## Na2SnO2 in C2/m, (001) surface
vdW-DF-cx results
ionization potential: 4.6 eV

## behierite (TaBO4), (101) surface plane
r²SCAN results
ionization potential: 7.5 eV

## (001)-oriented monoclinic TlCl3 surface in C2/m, monoclinic
r²SCAN+rVV10 results
ionization potential: 8.4 eV

## (110)-oriented cubic CsBaAs surface in F-43m, cubic
r²SCAN+rVV10 results
ionization potential: 2.5 eV

## (010)-oriented orthorhombic ZnBe2O3 surface in Imm2, orthorhombic
r²SCAN results
ionization potential: 6.7 eV

## (001)-oriented tetragonal ordered Ba0.5Ca1.5Sb surface in P4/nmm, tetragonal
PBE results
ionization potential: 1.8 eV

## β-HfNBr in R-3m, (0001) surface
r²SCAN+D4 results
ionization potential: 6.5 eV

## (0001)-oriented rhombohedral ZrNF surface in R-3m, rhombohedral
r²SCAN+rVV10 results
ionization potential: 6.2 eV

## (10-10)-oriented trigonal Cs4PdPtC4 surface in P-3m1, trigonal
r²SCAN+rVV10 results
ionization potential: 1.6 eV

## (0001)-oriented rhombohedral Tb2AlC2H surface in R-3m, rhombohedral
r²SCAN results
remark: 4f levels left out
ionization potential: 4.4 eV

## (111)-oriented vacancy-ordered double perovskite K2TiCl6 surface in Fm-3m, cubic
r²SCAN+rVV10 results
ionization potential: 7.0 eV

## (01-12)-oriented rhombohedral CuScO2 surface
r²SCAN results
ionization potential: 4.8 eV

## Ba2CuO2Br in R-3m, (10-14) surface
r²SCAN+rVV10 results
ionization potential: 3.6 eV

## (0001)-oriented trigonal Cd2OF2 surface in P-3m1, trigonal
r²SCAN+rVV10 results
ionization potential: 7.6 eV

## (110)-oriented zinc-blende BeS surface in F-43m, cubic
r²SCAN+rVV10 results
ionization potential: 6.7 eV

## (001)-oriented tetragonal GeS2 surface in P42/nmc, tetragonal
r²SCAN+rVV10 results
ionization potential: 5.9 eV

## (10-1)-oriented monoclinic LiAuO2 surface in C2/m, monoclinic
r²SCAN+rVV10 results
ionization potential: 6.2 eV

## (0001)-oriented hexagonal GaTe surface in P63/mmc, hexagonal
r²SCAN results
ionization potential: 5.2 eV
measured: GaTe (C2/m): ionisation energy 4.95 eV

## (211)-oriented cubic RaHfS3 surface in Pm-3m, cubic
r²SCAN+rVV10 results
ionization potential: 6.2 eV

## (100)-oriented orthorhombic LuPS surface in Pnma, orthorhombic
r²SCAN results
ionization potential: 5.7 eV

## (110)-oriented chalcopyrite-type LiPN2 surface
r²SCAN results
ionization potential: 6.3 eV

## (001)-oriented tetragonal Sr3Zr2O7 surface in I4/mmm, tetragonal
r²SCAN results
ionization potential: 4.5 eV

## coloradoite (HgTe), (100) surface plane
PBE results
ionization potential: 5.0 eV
measured: HgTe (F-43m): ionisation energy 5.5 eV (photoelectric threshold)

## (100)-oriented orthorhombic ThN2H2 surface in Pnma, orthorhombic
r²SCAN+rVV10 results
ionization potential: 3.6 eV